Calculated properties

- PbRe2O6 in R-3m: r2SCAN meta-GGA states at Fermi level with spin-orbit coupling 0.32 per eV per atom